Task: estimate the r2SCAN result for the (10-10) MgZnSe2 surface in R-3m (4.4 Å slab).
Answer: surface formation energy 0.41 J/m2

Q: What does revPBE give for the (110) Co2PtAl surface in Pmmm (8.5 Å slab)?
A: The work function Φ is 4.59 eV.

Q: What does PET-OMAD-S+D3(BJ) (machine-learned potential) give for the (10-10) surface of wurtzite ZnS in P63mc (9.8 Å film)?
A: The surface formation energy is 0.74 J/m2.

Task: estimate the HSE06 result for the (001) NaBiO2 surface in C2/c (4.8 Å slab).
Answer: calculated minimum direct band gap 3.484 eV

Task: estimate the r2SCAN result for a neutral vacant Ta site in TaMoC2 in P-6m2 (36-atom simulation cell).
Answer: average outward displacement of the defect's nearest neighbors 0.110 Å and maximum host-atom displacement 0.128 Å

Task: estimate the PET-OMat-S (machine-learned potential) result for Ni6CuIn3Au2 in Pmm2.
Answer: V/N 16.4 Å3/atom

Task: estimate the PBE result for the (001) CdO surface in Fm-3m (21.2 Å slab).
Answer: DOS within ~0.2 eV of E_F 0.043 states/eV per atom

Task: estimate the PET-OMat-S (machine-learned potential) result for a neutral Te vacancy (next to 3 Bi) in a sheet of GeBiSbTe4 (28-atom cell, from the pure elements).
Answer: E_form 1.29 eV